Simulation summary

Task: estimate the optB86b-vdW result for AuFe₄Hf₅ in P4/mmm, #123.
Answer: mean density of states in a window of roughly ±0.2 eV centred on E_F 0.549 states/eV per atom